Computed values

monoclinic AuSnP2 (C2/m)
functional: r²SCAN
partial DOS of Au 5d states at EF per eV and Au atom: 0.098
partial DOS of Sn 5s states at EF per eV and Sn atom: 0.072
partial DOS of Sn 5p states at EF per eV and Sn atom: 0.47
partial DOS of P 3p states at EF per eV and P atom: 0.096

Zr5Ge3N (P63/mcm)
functional: r²SCAN
partial DOS of Zr 4d states at EF per eV and Zr atom: 0.59
partial DOS of Ge 4s states at EF per eV and Ge atom: 0.004
partial DOS of Ge 4p states at EF per eV and Ge atom: 0.090
partial DOS of N 2p states at EF per eV and N atom: 0.066

tetragonal TiNiPdPt (I-4m2)
functional: r²SCAN
partial DOS of Ti 3d states at EF per eV and Ti atom: 0.42
partial DOS of Ni 3d states at EF per eV and Ni atom: 0.86
partial DOS of Pd 4d states at EF per eV and Pd atom: 0.28
partial DOS of Pt 5d states at EF per eV and Pt atom: 0.37

cubic Y12Ni6Ga (Im-3)
functional: r²SCAN
partial DOS of Y 4d states at EF per eV and Y atom: 0.90
partial DOS of Ni 3d states at EF per eV and Ni atom: 0.42
partial DOS of Ga 4s states at EF per eV and Ga atom: 0.012
partial DOS of Ga 4p states at EF per eV and Ga atom: 0.52

orthorhombic Zr2NiRh (Amm2)
functional: r²SCAN
partial DOS of Zr 4d states at EF per eV and Zr atom: 0.95
partial DOS of Ni 3d states at EF per eV and Ni atom: 0.31
partial DOS of Rh 4d states at EF per eV and Rh atom: 0.22

triclinic MnAu8Ga2 (P-1)
functional: r²SCAN
partial DOS of Mn 3d states at EF per eV and Mn atom: 0.23
partial DOS of Au 5d states at EF per eV and Au atom: 0.070
partial DOS of Ga 4s states at EF per eV and Ga atom: 0.098
partial DOS of Ga 4p states at EF per eV and Ga atom: 0.34

hexagonal TmMn6Sn6 (P6/mmm)
functional: r²SCAN
partial DOS of Tm 5d states at EF per eV and Tm atom: 0.53
partial DOS of Mn 3d states at EF per eV and Mn atom: 0.66
partial DOS of Sn 5s states at EF per eV and Sn atom: 0.024
partial DOS of Sn 5p states at EF per eV and Sn atom: 0.25

cubic ThOs2 (Fd-3m)
functional: r²SCAN
partial DOS of Th 6d states at EF per eV and Th atom: 0.51
partial DOS of Th 5f states at EF per eV and Th atom: 0.15
partial DOS of Os 5d states at EF per eV and Os atom: 0.72

Rb2LiNiCl6 (P-3m1)
functional: r2SCAN+U+rVV10
partial DOS of Ni 3d states at EF per eV and Ni atom: 0.37
partial DOS of Cl 3p states at EF per eV and Cl atom: 0.33

monoclinic Sc8GaSn2 (C2/m)
functional: r²SCAN
partial DOS of Sc 3d states at EF per eV and Sc atom: 1.02
partial DOS of Ga 4s states at EF per eV and Ga atom: 0.010
partial DOS of Ga 4p states at EF per eV and Ga atom: 0.22
partial DOS of Sn 5s states at EF per eV and Sn atom: 0.011
partial DOS of Sn 5p states at EF per eV and Sn atom: 0.11

tetragonal Sr2Zn4AlGe3 (P-4m2)
functional: r²SCAN
partial DOS of Sr 4d states at EF per eV and Sr atom: 0.21
partial DOS of Zn 3d states at EF per eV and Zn atom: 0.012
partial DOS of Al 3p states at EF per eV and Al atom: 0.34
partial DOS of Ge 4s states at EF per eV and Ge atom: 0.032
partial DOS of Ge 4p states at EF per eV and Ge atom: 0.30

orthorhombic Y2ScIrGa3Ge2 (Amm2)
functional: r²SCAN
partial DOS of Ge 4p states at EF per eV and Ge atom: 0.075

ScHfRuCu (P4mm)
functional: r²SCAN
partial DOS of Sc 3d states at EF per eV and Sc atom: 0.53
partial DOS of Hf 5d states at EF per eV and Hf atom: 0.66
partial DOS of Ru 4d states at EF per eV and Ru atom: 0.25
partial DOS of Cu 3d states at EF per eV and Cu atom: 0.15

cubic TaFeCoZn (F-43m)
functional: r²SCAN
partial DOS of Ta 5d states at EF per eV and Ta atom: 0.23
partial DOS of Fe 3d states at EF per eV and Fe atom: 0.76
partial DOS of Co 3d states at EF per eV and Co atom: 0.38
partial DOS of Zn 3d states at EF per eV and Zn atom: 0.017

Sr3Ag3In (C2/m)
functional: r²SCAN
partial DOS of Sr 4d states at EF per eV and Sr atom: 0.63
partial DOS of Ag 4d states at EF per eV and Ag atom: 0.039
partial DOS of In 5s states at EF per eV and In atom: 0.052
partial DOS of In 5p states at EF per eV and In atom: 1.07

tetragonal Y2MgRh4Ga3 (P-4m2)
functional: r²SCAN
partial DOS of Y 4d states at EF per eV and Y atom: 0.57
partial DOS of Rh 4d states at EF per eV and Rh atom: 0.34
partial DOS of Ga 4s states at EF per eV and Ga atom: 0.053
partial DOS of Ga 4p states at EF per eV and Ga atom: 0.43

orthorhombic La2Rh2Ga (Immm)
functional: r²SCAN
partial DOS of La 5d states at EF per eV and La atom: 0.63
partial DOS of La 4f states at EF per eV and La atom: 0.088
partial DOS of Rh 4d states at EF per eV and Rh atom: 0.42
partial DOS of Ga 4s states at EF per eV and Ga atom: 0.047
partial DOS of Ga 4p states at EF per eV and Ga atom: 0.72

hexagonal CoS (cobalt(II) sulfide) (P6_3/m)
functional: r²SCAN
partial DOS of Co 3d states at EF per eV and Co atom: 0.51
partial DOS of S 3p states at EF per eV and S atom: 0.17

Sc12Co5In (Immm)
functional: r²SCAN
partial DOS of Sc 3d states at EF per eV and Sc atom: 0.47
partial DOS of Co 3d states at EF per eV and Co atom: 0.26
partial DOS of In 5s states at EF per eV and In atom: 0.007
partial DOS of In 5p states at EF per eV and In atom: 0.35

monoclinic Mg3IrZn2 (P2/m)
functional: r²SCAN
partial DOS of Ir 5d states at EF per eV and Ir atom: 0.37
partial DOS of Zn 3d states at EF per eV and Zn atom: 0.004

tetragonal Zr3Rh2Ag (P4/mmm)
functional: r²SCAN
partial DOS of Zr 4d states at EF per eV and Zr atom: 1.10
partial DOS of Rh 4d states at EF per eV and Rh atom: 0.52
partial DOS of Ag 4d states at EF per eV and Ag atom: 0.12

monoclinic ScMn7Fe5 (Cm)
functional: r²SCAN
partial DOS of Sc 3d states at EF per eV and Sc atom: 0.56
partial DOS of Mn 3d states at EF per eV and Mn atom: 0.47
partial DOS of Fe 3d states at EF per eV and Fe atom: 0.48

rhombohedral Ca3Ni8Pt (R-3m)
functional: r²SCAN
partial DOS of Ca 3d states at EF per eV and Ca atom: 0.15
partial DOS of Ni 3d states at EF per eV and Ni atom: 0.73
partial DOS of Pt 5d states at EF per eV and Pt atom: 0.24

ScPdZn2 (Fm-3m)
functional: r²SCAN
partial DOS of Sc 3d states at EF per eV and Sc atom: 0.87
partial DOS of Pd 4d states at EF per eV and Pd atom: 0.15
partial DOS of Zn 3d states at EF per eV and Zn atom: 0.008